DFT results

With DFT (PBEsol), we obtain for trigonal MnNi₃Ga₂ intermetallic (P3̄m1) ((0001) biaxial strain, ε = +1.5%) an average volume per atom of 12 Å³/atom.
With PBEsol+SOC, we obtain for HfAu4 (I4/m) a density of states N(E) averaged over approximately EF ± 0.2 eV of 0.261 states/eV per atom.
Calculations on BaZn2SiGe (Imm2) with DFT (PBEsol) yield an isotropic aggregate VP of 4.329 km s⁻¹, a S-wave velocity of the polycrystalline material of 2.506 km s⁻¹ and a Debye temperature from elastic constants of 302.6 K.
Calculations on orthorhombic ordered HgSe₀.₆Te₀.₄ (Imm2) with DFT (PBEsol) yield a lowest zone-center optical phonon frequency (negative if imaginary) of 17.85 cm⁻¹.